First-principles data

We ran HSE06 hybrid DFT on tetragonal LiBeAs in P4/nmm and found that its total magnetic moment per atom is 0.00 μ_B/atom.

We ran r2SCAN+rVV10 on tetragonal Rb2CuBr5 in P4/mmm and found that its calculated band gap Eg is 0.00 eV.

When monoclinic LiVO3 in C2/c is calculated with r2SCAN meta-GGA, the high-frequency dielectric constant ε∞ (r2SCAN) is 3.66.

We ran r2SCAN meta-GGA on the orthorhombic ordered Sc0.25Al0.75N(010) surface in Amm2 and found that its surface energy per unit area is 2.15 J/m².

When the (110) surface of Fe5Ga3 in Cmmm is calculated with r2SCAN meta-GGA, the E_vac − EF is 4.50 eV.

When the orthorhombic Rh8Zn5B4(100) surface in Cmmm is calculated with r2SCAN meta-GGA, the surface energy per unit area is 1.78 J/m².

When triclinic ordered Ga1.5Al0.5O3 in P-1 (temperature: 300, grain: 3) is calculated with r2SCAN meta-GGA, the lattice thermal conductivity along [001] at room temperature obtained by solving the BTE with r2SCAN force constants is 16.82 W/m·K.

When tetragonal Co2ZnSi in P4/mmm is calculated with r2SCAN meta-GGA, the shear modulus G is 108 GPa and the Young modulus is 273 GPa.

We ran HSE06 hybrid DFT on tetragonal ordered Hg0.2Cd0.8S in I-4 and found that its calculated minimum direct band gap is 1.73 eV.

We ran Boltzmann equation in r2SCAN+rVV10 on tetragonal AgCuAl2Te4 in I-4 and found that its Wigner coherence term as a fraction of the total lattice thermal conductivity at room temperature (r2SCAN, Boltzmann transport) is 2.00 %, its ratio of largest to smallest principal lattice thermal conductivity at room temperature from the phonon Boltzmann equation at the r²SCAN level is 1.23, its smallest eigenvalue of the κL tensor at room temperature (r2SCAN-BTE) is 3.40 W/m·K, its ⟨Γ/ω⟩ (phonon BTE, r2SCAN, 300 K) is 1.61 % and its mean phonon thermal conductivity κph at room temperature calculated using r2SCAN with van der Waals corrections is 3.92 W/m·K.

We ran r2SCAN+rVV10 on the tetragonal MgIn2S4(001) surface in P4_122 and found that its surface energy per unit area is 0.70 J/m².

We ran r2SCAN+rVV10 on monoclinic Zr5Se8 in Cm and found that its theoretical density is 5.89 g cm⁻³, its E_hull (compound itself excluded from the hull) is 78 meV atom⁻¹, its E_coh is 5.48 eV atom⁻¹ and its DOS(EF) is 0.45 per eV per atom.